Calculated properties

r2SCAN run on W2PbSrSe8 [I-4] finished: heat of formation = -0.62 eV/atom
r2SCAN run on BaPbTi2O6 [Pmm2] finished: heat of formation = -3.02 eV/atom
MACE-MPA-0 (machine-learned potential) run on PtNbMn4C2 [Immm] finished: heat of formation = -0.22 eV/atom
r2SCAN run on Hg3BeSeTe3 [Amm2] finished: heat of formation = -0.24 eV/atom
PET-OMAD-S (machine-learned potential) run on Mg2Hg2SSe3 [P3m1] finished: heat of formation = -0.73 eV/atom
BEEF-vdW run on Ni4PtPd2Fe [P2/m] (remark: doubtful: it includes the strain energy of another functional's geometry) finished: heat of formation = -0.02 eV/atom
r2SCAN run on WCoFe6 [Fmmm] (remark: doubtful: it includes the strain energy of another functional's geometry) finished: heat of formation = 0.37 eV/atom
r2SCAN run on Ca2Al3GaSe8 [Pm] finished: heat of formation = -1.34 eV/atom
rev-vdW-DF2 run on Pt2VS6 [P-3m1] finished: heat of formation = -0.62 eV/atom
PET-OMat-S (machine-learned potential) run on CuCAsS [R3m] finished: heat of formation = 0.66 eV/atom
PBEsol run on Ag6SrSi2 [P4/mmm] finished: heat of formation = -0.18 eV/atom
LDA run on SiSeS [Pccm] (remark: doubtful: it includes the strain energy of another functional's geometry) finished: heat of formation = -0.52 eV/atom
MACE-MPA-0 (machine-learned potential) run on MnPt2Ga [Fm-3m] finished: heat of formation = -0.52 eV/atom
SevenNet-0 (machine-learned potential) run on Y2MnPt3Si4 [P-4m2] finished: heat of formation = -0.99 eV/atom
r2SCAN run on NbVO4 [C2/c] finished: heat of formation = -2.79 eV/atom
MACE-MPA-0 (machine-learned potential) run on PuSb [P63/mmc] finished: heat of formation = -0.60 eV/atom; vs experiment: PuSb (Fm-3m): formation enthalpy -150 kJ/mol (298 K)
PBEsol run on C8H9NSe [P-1] (remark: doubtful: it includes the strain energy of another functional's geometry) finished: heat of formation = -0.05 eV/atom
r2SCAN run on ZnMgO2 [Pm] finished: heat of formation = -2.30 eV/atom
PBEsol run on GaNa2BO4 [I-4] finished: heat of formation = -2.10 eV/atom
PET-MAD-S 1.6 (machine-learned potential) run on Sc3AlGaN5 [Imm2] finished: heat of formation = -1.58 eV/atom
RPA@r2SCAN run on Al4Ni2PtIr [I4mm] finished: heat of formation = -0.78 eV/atom
rev-vdW-DF2 run on SiSbTe3 [P1] finished: heat of formation = 0.00 eV/atom
PET-MAD-S 1.6 (machine-learned potential) run on InScAu2S4 [P2221] finished: heat of formation = -0.81 eV/atom
PBEsol run on GaPt2 [P63/mmc] finished: heat of formation = -0.51 eV/atom
PBEsol run on Zn3SnO [Pm-3m] finished: heat of formation = -0.15 eV/atom
LDA run on ZrB12 [Fm-3m] finished: heat of formation = -0.23 eV/atom
MS-PBEl run on C10H12As2 [P-1] (remark: doubtful: it includes the strain energy of another functional's geometry) finished: heat of formation = 0.02 eV/atom
HSE06 run on InGa2AlAs4 [I-4] finished: heat of formation = -0.48 eV/atom
TPSS run on Al6NP4As [P3m1] (remark: doubtful: it includes the strain energy of another functional's geometry) finished: heat of formation = -0.57 eV/atom
MACE-MPA-0 (machine-learned potential) run on SnMnAgTlBr6 [R3] finished: heat of formation = -0.83 eV/atom
PET-OMat-S (machine-learned potential) run on AlAuS2 [P42/m] finished: heat of formation = -0.72 eV/atom
PBEsol run on Sc3VRu4 [R-3m] finished: heat of formation = -0.47 eV/atom